MgF$_{2}$·2H$_{2}$O (C2/m) was studied in r2SCAN+rVV10, where its n-type DOS effective mass equals 0.52 mₑ, its N$_{C}$ (300 K) equals 9.3e+18 cm⁻³, its energy separation to the next conduction band equals 4.08 eV, its m$_{h}$ equals 3.0 mₑ, its m*$_{DOS}$,h equals 7.3 mₑ and its VB effective density of states at 300 K equals 4.9e+20 cm⁻³.
Within r2SCAN+rVV10, LiPm$_{2}$RbSe$_{4}$ (Cmcm) is found to have an n-type DOS effective mass of 0.68 mₑ, a N$_{C}$ (300 K) of 1.4e+19 cm⁻³, an energy separation to the next conduction band of 0.00 eV, a m$_{h}$ of 1.1 mₑ, a m*$_{DOS}$,h of 2.1 mₑ and a VB effective density of states at 300 K of 7.5e+19 cm⁻³.
F$_{2}$H$_{8}$N$_{2}$O$_{6}$P$_{2}$ (C2/c) was studied in r2SCAN+rVV10, where its n-type DOS effective mass equals 0.73 mₑ, its N$_{C}$ (300 K) equals 1.6e+19 cm⁻³, its energy separation to the next conduction band equals 1.65 eV, its m$_{h}$ equals 3.9 mₑ, its m*$_{DOS}$,h equals 7.0 mₑ and its VB effective density of states at 300 K equals 4.6e+20 cm⁻³.
Within r2SCAN, N$_{8}$Na$_{4}$PaU$_{3}$ (R$\bar{3}$m) is found to have an n-type DOS effective mass of 4.8 mₑ, a N$_{C}$ (300 K) of 2.6e+20 cm⁻³, an energy offset of the next same-spin conduction band of 0.00 eV, an opposite-spin CB edge relative to the overall CB minimum of 0.17 eV, a m$_{h}$ of 9.2 mₑ and a m*$_{DOS}$,h of 6.4 mₑ.
NpPu$_{2}$Rb$_{2}$S$_{6}$ (C2/m) was studied in r2SCAN+rVV10, where its n-type DOS effective mass equals 7.4 mₑ, its N$_{C}$ (300 K) equals 5e+20 cm⁻³, its energy offset of the next same-spin conduction band equals 0.03 eV, its m*$_{DOS}$,h equals 18 mₑ, its VB effective density of states at 300 K equals 1.9e+21 cm⁻³ and its ΔE to next VB (same spin) equals 0.03 eV.
FMnSbSr (P4/nmm) was studied in r2SCAN, where its n-type DOS effective mass equals 3.6 mₑ, its N$_{C}$ (300 K) equals 1.7e+20 cm⁻³, its energy offset of the next same-spin conduction band equals 0.00 eV, its m$_{h}$ equals 0.55 mₑ, its m*$_{DOS}$,h equals 3.8 mₑ and its VB effective density of states at 300 K equals 1.9e+20 cm⁻³.
Within r2SCAN, MnV4S8 (F-43m) is found to have an n-type DOS effective mass of 1.5 mₑ, a N$_{C}$ (300 K) of 4.5e+19 cm⁻³, an energy offset of the next same-spin conduction band of 0.00 eV, an opposite-spin CB edge relative to the overall CB minimum of 0.10 eV, a m$_{h}$ of 2.6 mₑ and a m*$_{DOS}$,h of 3.3 mₑ.
Within r2SCAN, AuCoH$_{6}$Na$_{2}$ (P$\bar{3}$m1) is found to have an n-type DOS effective mass of 1.3 mₑ, a N$_{C}$ (300 K) of 3.5e+19 cm⁻³, an energy separation to the next conduction band of 1.43 eV, a m$_{h}$ of 1.3 mₑ, a m*$_{DOS}$,h of 2.3 mₑ and a VB effective density of states at 300 K of 8.5e+19 cm⁻³.